Computed values

When Ga on C's site in C [Fd-3m] (charge 0, spin 1/2, about C3v symmetry, nucleus: C with 4 C at 1.53 to 1.55 Å, 2.34 Å from the atom with the most spin, mean of 3 alike) is calculated with r2SCAN on HSE06 geometries, the Voronoi atomic spin population ρ is 0.039 electrons. We ran PBEsol on HSE06 geometries on Ca on Y's site next to N on O's site in cubic Y2O3 [Ia-3] (charge +1, spin 1/2, on the Y site with 6 O at a mean 2.28 Å, about C1 symmetry, nucleus: Y with 6 O at 2.18 to 2.52 Å, 3.36 Å from the atom with the most spin) and found that its Voronoi atomic spin population ρ is 0.007 electrons. When the silicon–magnesium complex (Si_{Al}–Mg_{Al}) in α-alumina [R-3c] (charge -1, spin 1/2, about C1 symmetry, nucleus: Si with 3 O at 1.69 to 1.74 Å, part of the defect and with the most spin) is calculated with DD-PBE0 on HSE06 geometries (remark: this charge is never the stable one), the Voronoi atomic spin population ρ is 0.524 electrons. When technetium incorporated on the silicon sublattice in beta-silicon nitride (charge +2, spin 1/2, about Cs symmetry, nucleus: Si with 4 N at 1.70 to 1.81 Å, 3.09 Å from the atom with the most spin, mean of 2 alike) is calculated with DD-PBE0 on HSE06 geometries, the Voronoi atomic spin population ρ is 0.008 electrons. We ran PBEsol on HSE06 geometries on silver incorporated on the hafnium sublattice in monoclinic hafnium oxide (charge +2, spin 1/2, about C1 symmetry, nucleus: Hf with 7 O at 2.02 to 2.24 Å, 2.15 Å from the atom with the most spin) and found that its Voronoi atomic spin population ρ is -0.008 electrons. We ran HSE06 hybrid DFT on Zn on Si's site next to interstitial Cr in diamond cubic Si [Fd-3m] (charge +1, spin 3/2, about C3v symmetry, nucleus: Si with 4 Si at 2.35 to 2.36 Å, 4.7 Å from the atom with the most spin, mean of 3 alike) (remark: may be spin-contaminated) and found that its Voronoi atomic spin population ρ is 0.002 electrons and its s contribution to the site's PAW-sphere spin magnetisation is 0.001 electrons. We ran HSE06 hybrid DFT on the sulfur–carbon complex (S_{C}–C_{Si}) in 4H-silicon carbide [P63mc] (4H polytype, charge +1, spin 1/2, on the hexagonal site of C and the quasi-cubic site of Si, about Cs symmetry, nucleus: Si with 4 C at 1.87 to 1.90 Å, 2.63 Å from the atom with the most spin) and found that its Voronoi atomic spin population ρ is 0.029 electrons, its s contribution to the site's PAW-sphere spin magnetisation is 0.004 electrons, its PAW-sphere p spin population of the atom is 0.004 electrons and its d-orbital spin population in the atom's PAW sphere is 0.007 electrons. We ran PBEsol on HSE06 geometries on Hf on Si's site next to Zr on Si's site in α-quartz SiO2 [P3221] (charge -1, spin 1/2, about C1 symmetry, nucleus: Hf with 4 O at 1.92 to 1.95 Å, part of the defect, 3.06 Å from the atom with the most spin) (remark: a lower, rearranged state exists) and found that its Voronoi atomic spin population ρ is 0.211 electrons.